Calculated properties

Formula  Space group  System  Theory  Remark  Result
YIrSn  Pnma  -  DFT (PBEsol)  -  DOS within ~0.4 eV of E_F 0.540 states/eV per atom
MgAu6Zn5  C2/m  -  r2SCAN+SOC  -  DOS within ~0.4 eV of E_F 0.233 states/eV per atom
Ga5Ti3  Pmmm, orthorhombic  neutral Ga-site vacancy (V_Ga) (site 4 of 4), 32-atom simulation cell  DFT (PBEsol)  -  DOS within ~0.4 eV of E_F 0.588 states/eV per atom
C54-titanium disilicide  -  Mg substituting for Ti (Mg_Ti), dopant: Mg, 25%  WC  doubtful: the average over energy may be far from the value at the Fermi level itself, and can even change the other way  DOS within ~0.4 eV of E_F 0.371 states/eV per atom
CuCo2Ta  P4/mmm, tetragonal  Sc substituting for Ta (Sc_Ta), 1/8 substitution  HSE06 hybrid DFT  doubtful: the average over energy may be far from the value at the Fermi level itself, and can even change the other way  DOS within ~0.4 eV of E_F 0.226 states/eV per atom
Ti4N3  Cmmm, orthorhombic  W substituting for Ti (W_Ti) (5-fold site), 1/16 substitution  r2SCAN meta-GGA  -  DOS within ~0.4 eV of E_F 0.483 states/eV per atom
RhSr3N3  P6_3/m, hexagonal  -  r2SCAN meta-GGA  -  DOS within ~0.4 eV of E_F 0.566 states/eV per atom
La2Sc2Ge2N  I4/mmm  -  DFT (PBEsol)  -  DOS within ~0.4 eV of E_F 0.636 states/eV per atom
Sc2MgCSb  P2/m, monoclinic  Cl substituting for C (Cl_C), 1/6 substitution  DFT (PBEsol)  -  DOS within ~0.4 eV of E_F 0.605 states/eV per atom
Y8GeAs3Te3  R-3m, rhombohedral  neutral interstitial H atom (H_i), 30-atom simulation cell  r2SCAN+SOC  -  DOS within ~0.4 eV of E_F 0.391 states/eV per atom
Zn3GeSb4  I-42m  neutral C interstitial, 32-atom cell  DFT (PBEsol)  -  DOS within ~0.4 eV of E_F 0.336 states/eV per atom
La3Pt4Zn4  C2/m  Cd substituting for Zn, 1 in 12  HSE06 hybrid DFT  -  DOS within ~0.4 eV of E_F 0.436 states/eV per atom
La2YAg  C2/m  -  r2SCAN+D3(BJ)-ATM  -  DOS within ~0.4 eV of E_F 1.095 states/eV per atom
Fe2CoGe  P4/mmm  neutral Fe vacancy, 32-atom cell  DFT (PBEsol)  -  DOS within ~0.4 eV of E_F 0.969 states/eV per atom; electron spin polarization in an energy window around E_F -49.91 %; total magnetic moment per cell 39.11 μB; largest local magnetic moment (spin contribution) 2.320 μB
TiSnTaSe6  P3m1  In substituting for Sn, 1 in 4  r2SCAN meta-GGA  -  DOS within ~0.4 eV of E_F 0.370 states/eV per atom
Si4C  I4_1/amd, tetragonal  Ge substituting for Si (Ge_Si) (next to 2 C), 1/40 substitution  r2SCAN+SOC  -  DOS within ~0.4 eV of E_F 0.081 states/eV per atom
SnCuAg2S4  I-4, tetragonal  Al substituting for Sn (Al_Sn), 1/4 substitution  r2SCAN+D3(BJ)-ATM  -  DOS within ~0.4 eV of E_F 0.579 states/eV per atom
NbZr4HfN6  P3m1, trigonal  C substituting for N (C_N) (site 5 of 6), 1/18 substitution  r2SCAN+D3(BJ)  -  DOS within ~0.4 eV of E_F 0.313 states/eV per atom
Pd5Ni  R32  Co substituting for Pd (next to 3 Ni and 9 Pd), 1 in 20  r2SCAN meta-GGA  -  DOS within ~0.4 eV of E_F 1.103 states/eV per atom; electron spin polarization in an energy window around E_F -44.81 %; total magnetic moment per cell 12.05 μB; largest local magnetic moment (spin contribution) 2.361 μB
Ti5Ru6Zn  Immm  neutral Zn-on-Ru antisite (next to 6 Ru, 6 Ti and 2 Zn), 24-atom cell  HSE06 hybrid DFT  -  DOS within ~0.4 eV of E_F 0.291 states/eV per atom
Mo2CrCN2  P-6m2, hexagonal  Se substituting for N (Se_N), 1/8 substitution  HSE06 hybrid DFT  -  DOS within ~0.4 eV of E_F 0.151 states/eV per atom; electron spin polarization in an energy window around E_F 27.51 %; total magnetic moment per cell 9.51 μB; largest local magnetic moment (spin contribution) 2.934 μB
MgLa2CBi  P4/mmm, tetragonal  neutral Mg-site vacancy (V_Mg), 40-atom simulation cell  SCAN+rVV10  doubtful  DOS within ~0.4 eV of E_F 0.364 states/eV per atom
InZnZr4C2  P-6m2, hexagonal  Cd substituting for Zn (Cd_Zn), 1/4 substitution  r2SCAN+SOC  -  DOS within ~0.4 eV of E_F 0.507 states/eV per atom
WTa3  R-3m, rhombohedral  neutral Ta-on-W antisite defect (Ta_W), 32-atom simulation cell  vdW-DF-C09  -  DOS within ~0.4 eV of E_F 1.074 states/eV per atom
Ta2Hf2Se7Te  Pm, monoclinic  neutral Se-site vacancy (V_Se) (site 3 of 7), 24-atom simulation cell  HISS  -  DOS within ~0.4 eV of E_F 0.133 states/eV per atom
AlHgZn2Sr2  P-6m2, hexagonal  -  BLYP  -  DOS within ~0.4 eV of E_F 0.644 states/eV per atom
neptunium dodecaboride  Fm-3m, cubic  C substituting for B (C_B), dopant: C, 8.33%  DFT-LDA  -  DOS within ~0.4 eV of E_F 0.396 states/eV per atom; electron spin polarization in an energy window around E_F 34.47 %; total magnetic moment per cell 1.486 μB; largest local magnetic moment (spin contribution) 1.502 μB
Ga4PtRh3Sr2  P-4m2, tetragonal  -  HSE06 hybrid DFT  -  DOS within ~0.4 eV of E_F 0.307 states/eV per atom
Mo2WTaN4  P-3m1, trigonal  Mn substituting for Mo (Mn_Mo), 1/8 substitution  DFT (PBEsol)  -  DOS within ~0.4 eV of E_F 0.382 states/eV per atom; electron spin polarization in an energy window around E_F 10.19 %; total magnetic moment per cell 2.805 μB; largest local magnetic moment (spin contribution) 2.687 μB
Sn3MgCa4  C2/c, monoclinic  -  OFR2  -  DOS within ~0.4 eV of E_F 0.638 states/eV per atom
Cr4GeSe8  F-43m, cubic  neutral Cr-site vacancy (V_Cr), 26-atom simulation cell  r2SCAN meta-GGA  -  DOS within ~0.4 eV of E_F 0.246 states/eV per atom; electron spin polarization in an energy window around E_F 66.07 %; total magnetic moment per cell 17.79 μB; largest local magnetic moment (spin contribution) 3.012 μB
Mn2TiCrZr2  Cmcm, orthorhombic  -  r2SCAN meta-GGA  -  DOS within ~0.4 eV of E_F 0.904 states/eV per atom